First-principles data

| Compound | Case | Functional | Remark | Result |
|---|---|---|---|---|
| β-Si3N4 (0001) with surface densities of 6.0 nm⁻² for NH2 and 6.0 nm⁻² for NH | surface N atom (bonded to 2 H and Si, and to Hf of the adsorbate; donating an H bond to N; level with the adsorbate-free surface's top heavy atom) beside intact adsorbed Hf(OMe)4, coverage 0.67 per nm² | PBEsol ΔSCF on r²SCAN+rVV10 geometries | its lab check passed, but had no case like this | core-level N 1s binding energy (from the vacuum level of the adsorbate-free surface, calibrated to one measured line) 402.43 eV; core-level N 1s binding-energy shift (relative to the substrate's own line) 1.88 eV |
| a-SiO2 functionalized with OH at 4.1 groups/nm² | N atom (in a molecule with no bond to the surface; bonded to H, C and Si) of intact adsorbed SiH2(NHtBu)2, coverage 0.69 per nm² | HSE06 ΔSCF on r²SCAN+rVV10 geometries | its lab check passed, but had no case like this; one small patch, and a learned potential made the glass; the surface is metastable, as it has a lower form | core-level N 1s binding energy (from the vacuum level of the adsorbate-free surface, calibrated to one measured line) 403.42 eV |